Calculated properties

Crystal  Space group  Case  Functional  Remark  Result
hafnium orthosilicate (HfSiO₄)  Cmmm  (010) surface plane, 13.0 Å slab  r²SCANh  -  calculated Eg (direct) 3.002 eV
GeSi4C  P3m1  neutral Si-on-Ge antisite, 24-atom cell  r2SCAN  -  average displacement of first-nearest-neighbor atoms away from the defect site -0.026 Å; maximum host-atom displacement 0.036 Å
Co₂Ni₃Al₅  Cmmm  -  LDA  -  density of states within about 0.4 eV of the Fermi energy 0.493 states/eV per atom
MgGe₂O₅  P1̄  -  revPBE+D3(BJ)  doubtful: it includes the strain energy of another functional's geometry  ΔEf -1.9 eV atom⁻¹